Within r²SCAN-D4/SMD//B3LYP-D4 with 12 explicit outer waters, the electrode half-reaction [TiCl3(OH)(H2O)2] + H⁺ + e⁻ = [TiCl3(H2O)3] in water (remark: the method's mean absolute error on like measurements is 0.30 V) is found to have an E⁰ vs. standard hydrogen electrode of -0.37 V. the [NiF4(H2O)2]⁻/[NiF4(H2O)2]²⁻ redox couple in water was studied in ωB97M-V/SMD//B3LYP-D4 with no outer waters and a literature proton hydration energy (remark: this method missed its lab check; the method's mean absolute error on like measurements is 0.49 V; a species may have a lower form), where its E⁰ vs. standard hydrogen electrode equals 1.59 V. the cathodic half-reaction [CeF3(H2O)5]⁺ + e⁻ → [CeF3(H2O)4] + H2O in aqueous medium was studied in LC-ωPBE-D3(BJ)/SMD//B3LYP-D4 with no outer waters and a literature proton hydration energy (remark: the same calculation in ωB97M-V/SMD missed its lab check; the method's mean absolute error on like measurements is 0.44 V), where its E⁰ vs. standard hydrogen electrode equals 1.41 V.